DFT results

| formula | space group | functional | ε′(633 nm) | imaginary dielectric function ε_2(633 nm) |
|---|---|---|---|---|
| Sc4MnRh5 | P4/mmm | r²SCAN | -5.9 | 12 |
| Cu3La2RhSb4 | P-4m2, #115 | r²SCAN | -1.8 | 17 |
| Ag2AlAu2InLi2 | P-4m2, #115 | r²SCAN | -13 | 6.1 |
| B4Ca3N3Ni4 | I4/mmm, #139 | r²SCAN | 4.5 | 12 |
| Nb14TaW | Cmmm, #65 | r²SCAN | -1.7 | 19 |
| La2AgAl5 | Cmcm | r²SCAN | -4.5 | 28 |
| La2Ni3Ru | R-3m, #166 | r²SCAN | -3.2 | 24 |
| AgBiPd4 | C2/m, #12 | r²SCAN | -8.8 | 17 |